Simulation summary

Compound & Space group & Method & Result \\
\hline
Hf2Te3OCl4 & Cm & rev-vdW-DF2 & directionally averaged hole effective mass (harmonic mean) 1.654 m_0 \\
CuCNTe & P63mc & DFT (LDA) & directionally averaged hole effective mass (harmonic mean) 0.315 m_0; isotropic shear modulus μ (Hill approximation) 12.31 GPa; Young's modulus (Voigt–Reuss–Hill average) 33.98 GPa; elastic modulus C$_{11}$ 53.87 GPa; elastic modulus C$_{12}$ 34.19 GPa \\